Simulation summary

When Sr2GdO4 in Pbam is calculated with MACE-MPA-0 (machine-learned potential), the volume is 16.6 A^3/atom.
We ran HSE06 on the FeAs4(001) surface in C2/m (18.6 Å slab) and found that its work function Φ is 4.90 eV.